Simulation summary

subsurface carbon occupying an interstitial position in Ru(10-11), areal carbon concentration 1.5 nm⁻², lowest-energy configuration with the atom in the first 2.15 Å below the surface; RPBE on rescaled rev-vdW-DF2 geometries (remark: the same calculation in rev-vdW-DF2 missed its lab check on pure metals); energy of absorption of carbon with respect to gaseous CH4 minus 2 H2 (negative when exothermic) 2.47 eV; relative energy vs. surface C 1.62 eV
H absorbed interstitially just under the Al-terminated NiAl(100) surface, H areal density 1.5 nm⁻², energetically preferred site between 2.15 and 4.3 Å deep; r2SCAN+rVV10 on rescaled rev-vdW-DF2 geometries (remark: the same calculation in rev-vdW-DF2 missed its lab check on pure metals; the clean slab may be magnetic); E_abs(H) vs. ½ H2(g) (exothermic if < 0) 0.75 eV
O absorbed interstitially just under the Si-terminated PtSi(011) surface, axis convention b < a < c, θ(O) = 1.3 nm⁻², preferred site 0–2.37 Å deep; rev-vdW-DF2 (remark: this method missed its lab check on pure metals; metastable, as a structure with a displaced host atom lies lower); energy change on absorbing O from H2O(g) and releasing H2(g) (negative if energetically favourable) 1.15 eV
subsurface interstitial P under the Si-terminated NbSi2(10-12) surface, 1.0 P atoms/nm², most stable site 2.15 to 4.3 Å deep; BEEF-vdW on rescaled rev-vdW-DF2 geometries (remark: the same calculation in rev-vdW-DF2 missed its lab check on pure metals; metastable, as a structure with a displaced host atom lies over 1 eV lower); formation energy of absorbed P from gas-phase PH3 with 3/2 H2(g) as by-product (negative means exothermic) 2.46 eV; relative energy vs. surface P 3.84 eV